Calculated properties

Formula & Space group & Case & Functional & Remark & Result & expt. \\
\hline
VW3C4 & P63/mmc & - & r2SCAN & the magnetic order is undecided & highest magnetic moment on any atom 0.64 Bohr magnetons; spontaneous magnetization 0.11 T; magnitude of the spin polarization at the Fermi level 50 %; ferromagnetic stabilization energy relative to the lowest competing magnetic order 3 meV per magnetic atom & - \\
BaCuAu intermetallic & P6_3/mmc, hexagonal & - & r2SCAN+rVV10 & - & calculated bandgap 0.0 eV & - \\
La1 N3 O7 Sr5 V2 & P2_1, monoclinic & - & r2SCAN & - & formation enthalpy -2.5 eV per atom & - \\
lautite (CuAsS) & - & (301) surface & r2SCAN & - & γ_surf 0.4 J/m^2 & - \\
Bi1 Si3 Th4 & R-3m, rhombohedral & - & r2SCAN+rVV10 & - & total magnetic moment per atom 0.0 μB per atom & - \\
As2 Cu1 F2 Ga1 La4 & P-6m2, hexagonal & - & r2SCAN & - & average volume per atom 24 Å³ per atom & - \\
CrTi2N3 (chromium titanium nitride) & C2/m, monoclinic & - & r2SCAN & - & mass per unit volume 5.66 g/cc; energy above the lowest-energy combination of other phases 50 meV/atom; E_coh per atom 6.07 eV per atom; DOS at the Fermi level 0.43 per eV per atom & - \\
Zn16PbSn15As8P24 & P1 & - & r2SCANh & - & total magnetic moment per atom 0.0 μB per atom & - \\
CsSc13In12Hf5Se36 & P2/m & - & r2SCAN+rVV10 & - & average volume per atom 27 Å³ per atom & - \\
C3 Hf1 N1 Ti3 & R3m, rhombohedral & (01-18) surface & RPBE & - & adsorption energy of intact NH3 (RPBE) -0.67 eV & - \\
Cl2 P3 Zn1 & P2, monoclinic & P-site Si (Si_P) & the study of a defect (r2SCAN+rVV10, against HSE06's band edges) & - & defect formation energy at mid-gap under the most favorable growth conditions 1.87 eV & - \\
Cu1 N8 S5 Zr8 & P2/m, monoclinic & (001) surface, slab: large & the study of adsorption in BEEF-vdW (on RPBE's structures) & - & standard deviation of the hydrogen adsorption energy over the BEEF-vdW ensemble 0.11 eV; BEEF-vdW ensemble spread in ΔE_ads(OH) 0.30 eV; standard deviation of E_ads(H) − E_ads(OH) over the BEEF-vdW ensemble 0.22 eV & - \\
CaO & I4/m & (210) surface & r2SCAN & - & γ_surf 0.7 J/m^2 & CaO (Fm-3m): mean surface energy 1.31 J/m² (298 K, surface enthalpy) \\
KCdAs (potassium cadmium arsenide) & P4/nmm, tetragonal & - & HSE06 & - & calculated bandgap 0.8 eV & - \\
Ag1 C12 Hf16 S8 & P2/m, monoclinic & - & r2SCAN & - & mass per unit volume 9.83 g/cc; energy above the lowest-energy combination of other phases 65 meV/atom; E_coh per atom 7.17 eV per atom; DOS at the Fermi level 0.13 per eV per atom & - \\
Li1 S2 Sb1 & R-3, rhombohedral & - & HSE06 & - & calculated smallest valence-to-conduction band separation at the same k-point 2.32 eV; calculated Eg^SOC 1.87 eV; mass per unit volume 3.61 g/cc; energy above the lowest-energy combination of other phases 17 meV/atom & - \\